DFT results

Task: estimate the transition-state theory on optB88-vdW//r2SCAN+rVV10 result for the reaction O-H* + RuO4 → O-RuO3(OH)* on amorphous Ta2O5 film surface with an areal OH density of 4.7/nm² (in-plane cell area 1.27 nm², pressure of the gas 10 Pa) (remark: r2SCAN+rVV10 missed its lab check on sticking probabilities; a lower path may exist; one patch of a glass that a learned potential made; the slab has a lower form).
Answer: activation energy of the reaction from the adsorbed state, from the local Arrhenius slope at 250 °C 1.36 eV, log10(k/s⁻¹) from the adsorbed state at 250 °C -2.1, common logarithm of the rate coefficient for the reverse process (per second) at 250 °C 9.9 and log10 of the forward turnover frequency in s⁻¹ at 250 °C, neglecting the reverse reaction -7.5

Task: estimate the transition-state theory on ωB97M-V//r2SCAN+rVV10 result for Mo(CO)6 adsorbed on a full inhibitor layer of hexafluoroacetylacetone (enol) (bound by Hhfac + NH2* → C5HO2F6* + NH3; 1.7 per nm²) on NH2/NH-terminated amorphous Si3N4 (4.3 NH2/nm², 4.3 NH/nm²) (in-plane cell area 1.16 nm², pressure of the gas 10 Pa) (remark: not checked against measurements; one patch of a glass that a learned potential made; the slab has a lower form; with estimated vibrations).
Answer: common logarithm of the fraction of sites occupied by the intact molecule at equilibrium at 250 °C, disregarding reactions -8.6

Q: What does ωB97M-V//PBE0-D3(BJ) give for the gas-phase reaction InBr3(py) → InBr3 + pyridine (py: pyridine) (remark: this method missed its lab check)?
A: The bond dissociation enthalpy at 298 K is 127.3 kJ/mol, the reaction Gibbs free energy at 298 K and 1 bar is 82 kJ/mol, the reaction Gibbs free energy at 500 K and 1 bar is 48 kJ/mol and the reaction Gibbs free energy at 700 K and 1 bar is 14 kJ/mol.

Task: estimate the r2SCAN result for amorphous InGaZnO4 of low density (5.53 g/cm³) (remark: a learned potential made the glass).
Answer: ion-clamped dielectric constant 3.84 and density 5.53 g/cm³

Q: What does LDA give for rutile TiO2 codoped with 2 In_Ti and 1 W_Ti per 8 f.u. (most stable arrangement identified, unstressed, Imm2 (No. 44)) (remark: not checked against measurements)?
A: The calculated VBM–CBM gap is 2.14 eV.

Task: estimate the PBE0-D3(BJ) result for gaseous GaMe2(OiPr).
Answer: μ 1.54 D, HOMO level -7.43 eV, calculated HOMO-LUMO energy gap 7.00 eV, zero-point vibrational energy (ZPVE) 444.9 kJ/mol, S°_298 447 J/(mol K) and calculated harmonic wavenumber of the strongest IR absorption band 1166 cm^-1

Q: What does PBE0-D3(BJ)//ωB97X-D3(BJ) give for the dissociative attachment process e + CCl2I → Cl⁻ + CClI in the gas phase (remark: not checked against measurements)?
A: The thermodynamic threshold (T = 0 K) is -0.30 eV.

Q: What does transition-state theory on HSE06-D3(BJ)//r2SCAN+rVV10 give for the reaction O-[C3H9Si]* + Hf(NO3)4 → O-Hf(NO3)3* + [C3H9Si]NO3 at a full inhibitor layer of (dimethylamino)trimethylsilane (bound by SiMe3(NMe2) + H* → SiC3H9* + C2H7N; 2.8 per nm²) on amorphous SiO2 with 4.1 OH per nm² (1.45 nm² cell, gas at 10 Pa) (remark: not checked against measurements; one patch of a glass that a learned potential made; the slab has a lower form; with estimated vibrations)?
A: The activation energy of the reaction from the adsorbed state, from the local Arrhenius slope at 250 °C is 2.34 eV, the log10(k/s⁻¹) from the adsorbed state at 250 °C is -11.0, the common logarithm of the rate coefficient for the reverse process (per second) at 250 °C is 4.7 and the decadic logarithm of the reaction probability per incident molecule at 250 °C is -23.5.

Q: What does HSE06 + Boltzmann transport with a constant mean free path give for Ag16Ca6N in Im-3m (at the r2SCAN equilibrium geometry) (remark: not checked against measurements)?
A: The three-axis average of the transverse orbital MR at a field-mean free path product of 100 T nm is 10 %, the three-axis average of the transverse orbital MR at a field-mean free path product of 1000 T nm is 140 %, the longitudinal orbital magnetoresistance Δρ/ρ at Bℓ = 100 T nm, averaged over three axes is 6.9 % and the longitudinal orbital magnetoresistance Δρ/ρ at Bℓ = 1000 T nm, averaged over three axes is 60 %.

Task: estimate the RPBE//rev-vdW-DF2 result for the H-transfer step from adsorbed CH3NHCH2 to the Ir(111) surface, CH3NHCH2* → CH3NHCH* + H* (remark: not checked against measurements).
Answer: reaction energy with each species adsorbed separately -0.09 eV

Task: estimate the transition-state theory on optB88-vdW//r2SCAN+rVV10 result for the reaction [C4H9S]* + Mo(CO)6 → [C4H9S]Mo(CO)5* + CO at a full inhibitor layer of butanethiol (bound by BuSH → C4H9S* + ½ H2; 5.9 per nm²), less one molecule per cell, on bare Mo(110) slab (in-plane cell area 1.54 nm², pressure of the gas 10 Pa) (remark: not checked against measurements; from a constrained structure, not a true saddle; the final products' energy is unknown; with estimated vibrations).
Answer: common logarithm of the net per-site reaction rate in s⁻¹ at 150 °C, competition from other reactions ignored -27.5, common logarithm of the net per-site reaction rate in s⁻¹ at 250 °C, competition from other reactions ignored -22.9 and common logarithm of the net per-site reaction rate in s⁻¹ at 350 °C, competition from other reactions ignored -19.8

Task: estimate the one-shot HSE06 on r2SCAN+rVV10 orbitals and geometries result for a free-standing (001) film of 8 cation layers cut from polar orthorhombic (Pca21) ZrO2 (polar axis c, with 2 H2O taken up on each face and 1 × (H⁺ taken off on the positive face and H⁺ added on the negative face) per 27 Å² cell) (remark: not checked against measurements).
Answer: specific surface energy (mean of both faces, relative to the crystal and free H2O at 0 K) -0.10 J/m², energy with respect to the bulk monoclinic (P21/c) phase and isolated H2O at 0 K 42.2 meV per cation and energy of the uncleaved crystal above the bulk monoclinic phase (space group P21/c) 62.4 meV per cation

Task: estimate the HSE06 on r2SCAN geometries result for ZnO (P63mc) with Br on 2.78% of the O sites (1.2×10²¹ cm⁻³) (periodic array of neutral dopants, at the undoped r2SCAN lattice, no spin-orbit coupling) (remark: not checked against measurements).
Answer: free electrons per dopant 1 and calculated EC − EV of the undoped host 2.514 eV

Q: What does ωB97X-D3(BJ) give for the gas-phase silylation TiCpCl3 + SiH4 → Ti(SiH3)Cl3 + CpH?
A: The r_Ti–Si (new bond in product 1) is 2.51 Å, the Mayer bond index for the Ti-Si bond formed in the first product is 0.97, the Hirshfeld atomic charge of titanium in product 1 is 0.35 e, the new H–C bond length in the second product is 1.11 Å and the Mayer bond order of the second product's new hydrogen–carbon bond is 0.92.

Task: estimate the rev-vdW-DF2//r2SCAN+rVV10 result for platinum (111) surface, bare before adsorption, with 1.2 × 10¹⁴ O atoms/cm² adsorbed (0.80 nm² slab cell) (remark: r2SCAN+rVV10 missed its lab check on level shifts; r2SCAN+rVV10's magnetism here may be an artefact).
Answer: work function Φ 5.97 eV and work function change upon surface modification 0.04 eV

Q: What does rev-vdW-DF2 give for the reaction CH2NCH* → CH2NC* + H* on Si-terminated NiSi2(111) (remark: not checked against measurements; the surface itself rearranges)?
A: The reaction energy with each species adsorbed separately is 0.40 eV.

Task: estimate the PBEsol result for the band of the bend of SiH bonded to three Si (mixed with the symmetric Si-C stretch of CH3 bonded to Si; 9 modes per cell) at the reacting site after the step Si-H* + SiMe3(NMe2) → Si-SiMe3* + HNMe2 on H-terminated Si(111) (one H per surface Si atom) (1.2 nm² per periodic cell) (remark: the product may have lower forms).
Answer: mean harmonic wavenumber weighted by IR intensity 599 cm^-1

Task: estimate the harmonic transition-state theory on optB88-vdW//rev-vdW-DF2 result for the H-transfer step from adsorbed CHCHCHC to the Ru(0001) surface, CHCHCHC* → CCHCHC* + H* (remark: the same calculation in rev-vdW-DF2 missed its lab check on barriers).
Answer: lg(k_fwd/s⁻¹) at 200 °C 10.5, lg(k_fwd/s⁻¹) at 300 °C 11.0, lg(k_fwd/s⁻¹) at 400 °C 11.3 and log10(k_rev/s⁻¹) at 300 °C, per site at unit coverages 8.3

Task: estimate the PBE0-D3(BJ) result for gaseous ZrCl3(NC4H8) (NC4H8: pyrrolidino).
Answer: μ 3.99 D, HOMO level -7.38 eV, calculated HOMO-LUMO energy gap 5.42 eV, zero-point vibrational energy (ZPVE) 321.8 kJ/mol, S°_298 474 J/(mol K) and calculated harmonic wavenumber of the strongest IR absorption band 1014 cm^-1

Q: What does r2SCAN on r2SCAN+rVV10 geometries give for the reaction Si-O + H2 → Si-H + H-O of one molecule with one Si-O bond in organosilicate glass (SiCOH) with CH2 as a quarter of its bridges (modelled as Si32C16O48H32) (at one 1.62 Å bond picked as typical, with the attacked Si bonded to 3 O and 1 C, and the leaving O to 2 Si at an angle of 138° to the bond) (remark: not checked against measurements; the glass is a bond-switching model)?
A: The reactant complex energy with respect to the isolated molecule and the empty glass is 0.07 eV.

Q: What does HSE06 + transition-state theory with r2SCAN prefactors give for interstitial H in non-crystalline In-Ga oxide of metal ratio In:Ga = 1:1 (180-atom cell, configuration 5) (remark: a learned potential made the glass; the activation energy is too high, to judge by measurements)?
A: The activation energy for defect diffusion (charge +1, 100–400 °C) is 1.36 eV and the log10 D0 (cm²/s), q = +1, 100–400 °C is -0.6.

Task: estimate the optB88-vdW//r2SCAN+rVV10 result for a full inhibitor layer of CF3COOH (bound by CF3COOH + OH* → C2O2F3* + H2O) on amorphous Al2O3 film surface with an areal OH density of 7.2/nm² (grafting density 3.6 molecules/nm², 1.11 nm² simulation cell) (remark: r2SCAN+rVV10 missed its lab check on layers' densities and losses; one patch of a glass that a learned potential made; the slab has a lower form).
Answer: mean reaction energy per molecule -0.66 eV and reaction energy for re-adsorption of the most weakly bound molecule -0.32 eV

Q: What does PBEsol give for the 8-formula-unit anatase TiO2 supercell with 1 Zr substituted for Ti ((101) film at +2% biaxial strain, space group P1, the ideal anatase cell's axes) (remark: the same calculation in r2SCAN+rVV10 missed its lab check; the cell is polar, so this may be a frozen ferroelectric's response; r2SCAN+rVV10 missed a lab check of how strain shifts anatase's soft mode)?
A: The a-axis soft-mode frequency is 108 cm^-1, the soft-mode frequency ωs in the b direction is 123 cm^-1, the soft-mode frequency ωs in the c direction is 123 cm^-1, the a-axis soft-mode contribution normalized to the a-axis ionic dielectric constant is 0.28, the relative contribution of the soft mode to the lattice dielectric constant along b is 0.34 and the proportion of the ionic dielectric response along c arising from the soft phonon is 0.11.

Task: estimate the PBEsol result for CoSi2 in Fm-3m (fluorite structure, [100] tension at a constant hydrostatic pressure of 4 GPa, other stress components relaxed, stress and strain relative to the hydrostatic state) (remark: past the first instability in r2SCAN).
Answer: tensile stress (true) at 60% extension 45.3 GPa, tensile stress (true) at 62.5% extension 45.2 GPa, tensile stress (true) at 65% extension 45.0 GPa, tensile stress (true) at 67.5% extension 44.7 GPa and tensile stress (true) at 70% extension 44.3 GPa